{"compound": "YScB4", "space_group": "#191", "method": "PET-OMat-S (machine-learned potential)", "single-crystal elastic constant C44 [GPa]": 173.0, "ν_H": 0.100, "longitudinal wave velocity of the polycrystalline aggregate [km/s]": 9.329, "isotropic aggregate V_S [km/s]": 6.218, "Debye temperature Θ_D from the average sound velocity [K]": 909.1}